## LiNbO3-type LiO$_3$Ta, barium dopant on a tantalum site (BaTa)
DFT-HSE06 results
distance from the Ba atom to its nearest neighbour, O (charge +3): 2.52 Å
displacement of the Ba atom from the lattice site (charge +3): 0.43 Å
distance from the Ba atom to its nearest neighbour, O (charge +1): 2.40 Å
displacement of the Ba atom from the lattice site (charge +1): 0.49 Å
distance from the Ba atom to its nearest neighbour, O (charge -1): 2.40 Å
displacement of the Ba atom from the lattice site (charge -1): 0.63 Å